Calculated properties

Compound & Symmetry & System & Method & Remark & Result & experiment \\
\hline
In2Ga4N3As3 & P3m1 & - & DFT (PBE) & - & calculated density 6.069 g/cm3; avg. NN distance rNN 2.300 angstrom; a-axis length 3.142 angstrom; cell length c 24.82 angstrom; average of the 4 shortest interatomic distances from the N site 1.969 angstrom & - \\
AlB3P4 & Imm2 & - & PBE+D3(BJ) & - & calculated density 2.267 g/cm3; avg. NN distance rNN 1.910 angstrom; a-axis length 3.336 angstrom; length of lattice vector b 13.47 angstrom; cell length c 5.977 angstrom; average first-shell bond length around the P site 1.911 angstrom & - \\
Y3Sc2BN6 & P3m1 & - & DFT (PBE) & - & calculated density 5.170 g/cm3; avg. NN distance rNN 2.268 angstrom; a-axis length 3.286 angstrom; cell length c 15.51 angstrom; average of the 6 shortest interatomic distances from the B site 2.107 angstrom & - \\
RbBr & Pm-3m & -1% biaxial strain in the (001) plane & DFT-LDA & - & calculated density 4.463 g/cm3; avg. NN distance rNN 3.419 angstrom; minimum first-shell distance around Rb 3.419 angstrom; first-shell Rb bond distance (max.) 3.419 angstrom; (001) out-of-plane strain 0.550 % & unstrained RbBr (Fm-3m): density = 3.35 g/cm³ (single crystal, 300 K) \\
Ga2AlP3 & P3m1 & - & DFT (PBE) & - & calculated density 3.437 g/cm3; avg. NN distance rNN 2.383 angstrom; a-axis length 3.895 angstrom; cell length c 9.538 angstrom; average of the 4 shortest interatomic distances from the P site 2.385 angstrom & - \\
B20 manganese silicide & - & under biaxial strain of -1% in the (001) plane & DFT (PBE) & - & calculated density 6.023 g/cm3; avg. NN distance rNN 2.278 angstrom; minimum first-shell distance around Si 2.278 angstrom; first-shell Si bond distance (max.) 2.806 angstrom; (001) out-of-plane strain 0.600 % & unstrained MnSi (cubic, P213): density = 5.9 g/cm³ \\
PbZnS2 & R-3m & - & DFT (PBEsol) & - & calculated density 6.873 g/cm3; avg. NN distance rNN 2.653 angstrom; a-axis length 3.821 angstrom; cell length c 19.30 angstrom; average of the 6 shortest interatomic distances from the S site 2.741 angstrom & - \\
CdSiTe2 & P-6m2 & - & rev-vdW-DF2 & - & calculated density 5.222 g/cm3; avg. NN distance rNN 2.721 angstrom; a-axis length 4.709 angstrom; cell length c 13.11 angstrom; average first-shell bond length around the Te site 2.828 angstrom & - \\
lanthanum stannate & Fd-3m & under biaxial strain of -1.5% in the (001) plane & DFT (PBEsol) & - & calculated density 6.919 g/cm3; avg. NN distance rNN 2.136 angstrom; minimum first-shell distance around La 2.304 angstrom; first-shell La bond distance (max.) 2.605 angstrom; (001) out-of-plane strain 1.345 % & - \\
Cs2Zn3N2O & P6/mmm & - & DFT (PBE) & - & calculated density 3.439 g/cm3; avg. NN distance rNN 2.481 angstrom; a-axis length 6.261 angstrom; cell length c 7.196 angstrom; average of the 6 shortest interatomic distances from the O site 3.615 angstrom & - \\
ZnHg3SeTe3 & P4/mmm & - & DFT (PBEsol) & - & calculated density 9.315 g/cm3; avg. NN distance rNN 2.923 angstrom; a-axis length 5.846 angstrom; cell length c 5.889 angstrom; average of the 6 shortest interatomic distances from the Zn site 2.930 angstrom & - \\
Al2PSb & P-4m2 & ordering with Pm symmetry, 67% of pairs unlike & DFT (PBEsol) & - & calculated density 3.494 g/cm3; avg. NN distance rNN 2.473 angstrom & - \\
RuCo2PdSi8 & Pmmm & - & DFT (PBEsol) & - & calculated density 5.526 g/cm3; avg. NN distance rNN 2.322 angstrom; a-axis length 3.771 angstrom; length of lattice vector b 5.839 angstrom; cell length c 7.507 angstrom; average of the 8 shortest interatomic distances from the Pd site 2.493 angstrom & - \\
W3ZrO8 & P2/m & - & DFT (PBE) & - & calculated density 9.070 g/cm3; avg. NN distance rNN 1.992 angstrom; a-axis length 5.006 angstrom; length of lattice vector b 2.807 angstrom; cell length c 10.04 angstrom; lattice angle β of the conventional cell 90.49 degrees & - \\
tetragonal bismuth(III) oxybromide & P4/nmm & - & PBE+D3(BJ) & - & calculated density 8.056 g/cm3; avg. NN distance rNN 2.620 angstrom; a-axis length 3.936 angstrom; cell length c 8.111 angstrom; average of the 18 shortest interatomic distances from the Br site 3.625 angstrom & density = 8.082 g/cm³ (tetragonal, E0_1 type), a = 3.926, c = 8.103 Å (PbFCl type, 298 K) \\
FeNi3GaAl3 & P4mm & - & DFT (PBE) & - & calculated density 6.564 g/cm3; avg. NN distance rNN 2.494 angstrom; a-axis length 2.889 angstrom; cell length c 11.59 angstrom; average of the 14 shortest interatomic distances from the Ga site 2.689 angstrom & - \\
Hg2TeS & Ima2 & - & DFT (PBEsol) & - & calculated density 9.501 g/cm3; avg. NN distance rNN 2.704 angstrom; a-axis length 7.292 angstrom; length of lattice vector b 7.310 angstrom; cell length c 7.355 angstrom; average first-shell bond length around the Hg site 3.144 angstrom & - \\
AlB2-type yttrium diboride & P6/mmm & - & DFT (PBEsol) & - & calculated density 5.173 g/cm3; avg. NN distance rNN 2.156 angstrom; a-axis length 3.275 angstrom; cell length c 3.819 angstrom; average of the 3 shortest interatomic distances from the B site 1.891 angstrom & density = 5.05 g/cm³ (AlB2 type, calculated from the unit cell), a = 3.29, c = 3.835 Å (AlB2 type) \\
Sn2ZnS3 & P3m1 & - & DFT (PBE) & - & calculated density 3.689 g/cm3; avg. NN distance rNN 2.524 angstrom; a-axis length 3.845 angstrom; cell length c 14.03 angstrom; average of the 4 shortest interatomic distances from the Sn site 2.949 angstrom & - \\
barium zirconium oxide & I4/mcm & - & DFT (PBEsol) & - & calculated density 6.275 g/cm3; avg. NN distance rNN 2.247 angstrom; a-axis length 5.910 angstrom; cell length c 8.382 angstrom; average first-shell bond length around the Ba site 2.913 angstrom & BaZrO3 (cubic, Pm-3m): density = 6.26 g/cm³ (theoretical (X-ray) density) \\
Pb2CGe & P3m1 & - & DFT (PBEsol) & - & calculated density 8.491 g/cm3; avg. NN distance rNN 2.428 angstrom; a-axis length 4.044 angstrom; cell length c 27.57 angstrom; average first-shell bond length around the Pb site 2.439 angstrom & - \\
Pb2STe & R3m & - & DFT (PBEsol) & - & calculated density 6.299 g/cm3; avg. NN distance rNN 2.881 angstrom; a-axis length 4.249 angstrom; cell length c 29.03 angstrom; average of the 4 shortest interatomic distances from the Pb site 2.996 angstrom & - \\
SiGe2Sb4 & P21/m & - & DFT (PBEsol) & - & calculated density 4.912 g/cm3; avg. NN distance rNN 2.673 angstrom; a-axis length 10.84 angstrom; length of lattice vector b 4.079 angstrom; cell length c 11.04 angstrom; lattice angle β of the conventional cell 113.8 degrees & - \\
Co9Rh & Amm2 & - & DFT (PBE) & - & calculated density 9.323 g/cm3; avg. NN distance rNN 2.474 angstrom; a-axis length 4.076 angstrom; length of lattice vector b 12.65 angstrom; cell length c 4.375 angstrom; average of the 12 shortest interatomic distances from the Rh site 2.547 angstrom & - \\
MnFCl & F-43m & - & DFT (PBE) & not the ground state & calculated density 3.674 g/cm3; avg. NN distance rNN 2.523 angstrom; a-axis length 5.826 angstrom; average of the 8 shortest interatomic distances from the Mn site 2.523 angstrom & - \\
AlInN2 & R3m & - & DFT (PBEsol) & - & calculated density 5.484 g/cm3; avg. NN distance rNN 1.951 angstrom; a-axis length 3.298 angstrom; cell length c 16.37 angstrom; average first-shell bond length around the In site 2.095 angstrom & - \\
Mg4TeO7 & F-43m & under biaxial strain of -3.6% in the (001) plane & DFT (PBEsol) & - & calculated density 3.608 g/cm3; avg. NN distance rNN 1.904 angstrom; minimum first-shell distance around Te 1.956 angstrom; first-shell Te bond distance (max.) 1.973 angstrom; (001) out-of-plane strain 4.894 % & - \\
wurtzite AlP & P63mc & - & DFT-LDA & - & calculated density 2.387 g/cm3; avg. NN distance rNN 2.354 angstrom; a-axis length 3.841 angstrom; cell length c 6.310 angstrom; average of the 4 shortest interatomic distances from the P site 2.357 angstrom & AlP (cubic, F-43m): density = 2.4 g/cm³ (300 K) \\
Ge2In2STe4 & Cm & - & DFT (r2SCAN) & - & calculated density 5.652 g/cm3; avg. NN distance rNN 2.690 angstrom; a-axis length 13.52 angstrom; length of lattice vector b 5.898 angstrom; cell length c 9.419 angstrom; lattice angle β of the conventional cell 134.1 degrees & - \\
Co2RhAl & Immm & - & DFT (PBEsol) & - & calculated density 8.608 g/cm3; avg. NN distance rNN 2.468 angstrom; a-axis length 2.831 angstrom; length of lattice vector b 4.045 angstrom; cell length c 8.346 angstrom; average of the 12 shortest interatomic distances from the Rh site 2.630 angstrom & - \\
dinickel phosphide & P-62m & - & DFT (PBE) & - & calculated density 7.330 g/cm3; avg. NN distance rNN 2.261 angstrom; a-axis length 5.884 angstrom; cell length c 3.362 angstrom; average first-shell bond length around the Ni site 2.470 angstrom & density = 7.33 g/cm³ (300 K), a = 5.864, c = 3.385 Å (hP9) \\
Li4Ag2ZnSi & R3m & - & DFT (PBEsol) & - & calculated density 4.870 g/cm3; avg. NN distance rNN 2.594 angstrom; a-axis length 4.330 angstrom; cell length c 21.23 angstrom; average of the 8 shortest interatomic distances from the Si site 2.629 angstrom & - \\